formula & symmetry & theory & remark & result \\
\hline
Ba4CaCu2O6(CO3) & Amm2 & r²SCAN & Its Cu is formally divalent, but has no moment here. Opposed spins weren't tried, and may lie lower and have a far wider gap, so this state and its values may be false; signs depend on the cell's orientation & electronic contribution to the electro-optic coefficient r13 1.49 pm/V; electronic contribution to the electro-optic coefficient r51 1.33 pm/V; electronic contribution to the electro-optic coefficient r33 0.68 pm/V; electronic contribution to the electro-optic coefficient r42 -0.17 pm/V; electronic contribution to the electro-optic coefficient r23 -0.17 pm/V \\
RhPS & Pca21 & r²SCAN & signs depend on the cell's orientation & electronic contribution to the electro-optic coefficient r33 -0.45 pm/V; electronic contribution to the electro-optic coefficient r23 0.18 pm/V; electronic contribution to the electro-optic coefficient r13 0.33 pm/V; electronic contribution to the electro-optic coefficient r51 0.33 pm/V; electronic contribution to the electro-optic coefficient r42 0.18 pm/V \\
Zn3BeS4 & P-43m & r²SCAN & signs depend on the cell's orientation & electronic contribution to the electro-optic coefficient r41 -0.99 pm/V \\
MgGa2TiO6 & R3 & r²SCAN & signs depend on the cell's orientation & electronic contribution to the electro-optic coefficient r33 -0.34 pm/V; electronic contribution to the electro-optic coefficient r11 -1.22 pm/V; electronic contribution to the electro-optic coefficient r13 0.05 pm/V; electronic contribution to the electro-optic coefficient r22 -0.14 pm/V; electronic contribution to the electro-optic coefficient r51 0.05 pm/V; electronic contribution to the electro-optic coefficient r41 0.00 pm/V \\
Zn8Se7S & F-43m & r²SCAN & signs depend on the cell's orientation & electronic contribution to the electro-optic coefficient r41 2.12 pm/V \\
Nd3CuSiS7 & P63 & r²SCAN & signs depend on the cell's orientation & electronic contribution to the electro-optic coefficient r33 -0.19 pm/V; electronic contribution to the electro-optic coefficient r13 -0.02 pm/V; electronic contribution to the electro-optic coefficient r51 -0.02 pm/V; electronic contribution to the electro-optic coefficient r41 0.00 pm/V \\
AgSc5S8 & F-43m & r²SCAN & signs depend on the cell's orientation & electronic contribution to the electro-optic coefficient r41 -1.38 pm/V \\
MgZr(SO4)3 & R3c & r²SCAN & signs depend on the cell's orientation & electronic contribution to the electro-optic coefficient r13 -0.46 pm/V; electronic contribution to the electro-optic coefficient r22 -0.55 pm/V; electronic contribution to the electro-optic coefficient r33 0.84 pm/V; electronic contribution to the electro-optic coefficient r51 -0.48 pm/V \\